First-principles data

At the SevenNet-l3i5 (machine-learned potential) level, rhombohedral Ta₂MoCo₉ (space group R3m) shows a C44 of 58.35 GPa.
At the PET-MAD-S 1.6 (machine-learned potential) level, tetragonal Rb₂CdI₂Cl₂ (space group I4/mmm) shows a C44 of 3.78 GPa, a highest zone-center phonon frequency of the computed cell of 209.9 cm-1, a Poisson's ratio (Voigt–Reuss–Hill average) of 0.309, a longitudinal sound speed in the polycrystalline material of 2.623 km/s, a polycrystalline transverse sound velocity of 1.380 km/s and a Debye temperature Θ_D from the average sound velocity of 138.8 K.
At the MACE-MPA-0+D3(BJ) (machine-learned potential) level, Li2ReCl6 (space group R-3) shows a C44 of 2.32 GPa.
At the PET-OMAD-S (machine-learned potential) level, trigonal HgZnSeS (space group P3m1) shows a C44 of 19.11 GPa, a Poisson's ratio (Voigt–Reuss–Hill average) of 0.342, a longitudinal sound speed in the polycrystalline material of 3.601 km/s, a polycrystalline transverse sound velocity of 1.766 km/s and a Debye temperature Θ_D from the average sound velocity of 205.7 K.
At the SevenNet-l3i5 (machine-learned potential) level, In3AlO6 (space group R3) shows a C44 of 66.83 GPa, a highest zone-center phonon frequency of the computed cell of 614.0 cm-1, a Poisson's ratio (Voigt–Reuss–Hill average) of 0.310, a longitudinal sound speed in the polycrystalline material of 6.325 km/s, a polycrystalline transverse sound velocity of 3.322 km/s and a Debye temperature Θ_D from the average sound velocity of 483.7 K.
According to MACE-MPA-0 (machine-learned potential), tetragonal NiAl₇ (space group I4/mmm) has a C44 of 23.71 GPa.
At the PET-OMAD-S (machine-learned potential) level, trigonal Ca₂SbCl (space group P3m1) shows a C44 of 3.82 GPa, a Poisson's ratio (Voigt–Reuss–Hill average) of 0.371, a longitudinal sound speed in the polycrystalline material of 3.709 km/s, a polycrystalline transverse sound velocity of 1.679 km/s and a Debye temperature Θ_D from the average sound velocity of 176.1 K.
At the MACE-MPA-0+D3(BJ) (machine-learned potential) level, rhombohedral CdMnSe₂ (space group R3m) shows a C44 of 8.36 GPa.
Experimentally, FeCoNi (Fm-3m) has a Poisson's ratio of 0.35 (polycrystal). At the EAM (force field) level, trigonal FeCoNi (space group P3m1) shows a C44 of 41.44 GPa, a Poisson's ratio (Voigt–Reuss–Hill average) of 0.373, a longitudinal sound speed in the polycrystalline material of 4.958 km/s, a polycrystalline transverse sound velocity of 2.234 km/s and a Debye temperature Θ_D from the average sound velocity of 333.9 K.
At the SevenNet-l3i5 (machine-learned potential) level, Hf5SiN8 (space group R-3m) shows a C44 of 53.64 GPa, a highest zone-center phonon frequency of the computed cell of 742.0 cm-1, a Poisson's ratio (Voigt–Reuss–Hill average) of 0.353, a longitudinal sound speed in the polycrystalline material of 5.461 km/s, a polycrystalline transverse sound velocity of 2.605 km/s and a Debye temperature Θ_D from the average sound velocity of 376.4 K.
At the MACE-MPA-0 (machine-learned potential) level, rhombohedral BaTiNi₂Sb₂ (space group R3m) shows a C44 of 35.80 GPa, a Poisson's ratio (Voigt–Reuss–Hill average) of 0.269, a longitudinal sound speed in the polycrystalline material of 4.175 km/s, a polycrystalline transverse sound velocity of 2.347 km/s and a Debye temperature Θ_D from the average sound velocity of 273.2 K.
According to PET-OMAD-S (machine-learned potential), hexagonal TaNb₂V₃N₆ (space group P6̄m2) has a C44 of 206.9 GPa.
According to PET-OMat-S (machine-learned potential), trigonal YSc₃Al₂N₆ (space group P3m1) has a C44 of 119.8 GPa and a Poisson's ratio (Voigt–Reuss–Hill average) of 0.244.
At the MACE-MPA-0 (machine-learned potential) level, rhombohedral ordered In₀.₅Al₁.₅O₃ (space group R3) shows a C44 of 98.89 GPa, a highest zone-center phonon frequency of the computed cell of 691.9 cm-1, a Poisson's ratio (Voigt–Reuss–Hill average) of 0.272, a longitudinal sound speed in the polycrystalline material of 8.345 km/s, a polycrystalline transverse sound velocity of 4.672 km/s and a Debye temperature Θ_D from the average sound velocity of 725.9 K.
At the Stillinger-Weber (force field) level, hexagonal ordered Hg₀.₅Zn₀.₅Se (space group P6₃mc) shows a C44 of 17.42 GPa, a Poisson's ratio (Voigt–Reuss–Hill average) of 0.331, a longitudinal sound speed in the polycrystalline material of 3.573 km/s, a polycrystalline transverse sound velocity of 1.798 km/s and a Debye temperature Θ_D from the average sound velocity of 204.5 K.
According to MACE-MPA-0 (machine-learned potential), trigonal Al₃As₂Sb (space group P3m1) has a C44 of 27.01 GPa, a Poisson's ratio (Voigt–Reuss–Hill average) of 0.309 and a H_V (empirical estimate) of 4.568 GPa.